Calculated properties

In the lab, Bi4Ge3O12 (I-43d) shows a density of 7.1 g/cm³ (single crystal). Calculations on Bi4Ge3O12 (I-43d, no. 220) with DFT (PBEsol) yield a density of 7.15 g/cm^3 and an energy above the convex hull of competing phases of -11 meV per atom.
With r2SCAN meta-GGA, we obtain for Ba2EuReO6 (Fm-3m, no. 225) a density of 7.66 g/cm^3, an energy above the convex hull of competing phases of -36 meV per atom, a cohesive energy of 5.84 eV per atom and a N(EF) of 0.46 per eV per atom.